First-principles data

HISS predicts that interstitial Ti in β-Si3N4 in P63/m (net spin 1 μB at charge -1 and 0 μB at charge -2) (remark: one charge is never the lowest (negative U)) has a ΔQ (-1/-2) of 2.52 amu^½ Å and a peak atomic displacement for the -1/-2 charge-state pair of 0.26 angstrom.
hybrid DFT (HSE06) predicts that the point defect Au_Hf in monoclinic HfO2 in P21/c (net spin 1 μB at charge +2 and 0 μB at charge +1) has a ΔQ (+2/+1) of 2.99 amu^½ Å and a peak atomic displacement for the +2/+1 charge-state pair of 0.14 angstrom.
DFT (r2SCAN) gives the (As_N + v_Ga) complex in hexagonal GaN (net spin 0 μB at charge -1 and 1 μB at charge -2) (remark: the same atoms are lower as another defect; one charge is never the lowest (negative U)) a ΔQ (-1/-2) of 2.01 amu^½ Å and a peak atomic displacement for the -1/-2 charge-state pair of 0.16 angstrom.
hybrid DFT (HSE06) gives the (Hf_Si + v_O) complex in alpha-quartz SiO2 in P3221 (net spin 1 μB at charge +1 and 0 μB at charge 0) (remark: one charge is never the lowest (negative U)) a ΔQ (+1/0) of 2.59 amu^½ Å and a peak atomic displacement for the +1/0 charge-state pair of 0.32 angstrom.
HISS predicts that C on Si's site next to interstitial Cu in diamond cubic Si in Fd-3m (net spin 1 μB at charge 0 and 0 μB at charge -1, in a metastable form at charge 0) (remark: one charge is never the lowest (negative U); the pair isn't bound at some charges) has a ΔQ (0/-1) of 8.37 amu^½ Å and a peak atomic displacement for the 0/-1 charge-state pair of 0.92 angstrom.
DD-r²SCAN gives the point defect Fe_i in 4H-SiC (net spin 2 μB at charge 0 and 1 μB at charge -1) a ΔQ (0/-1) of 1.43 amu^½ Å and a peak atomic displacement for the 0/-1 charge-state pair of 0.14 angstrom.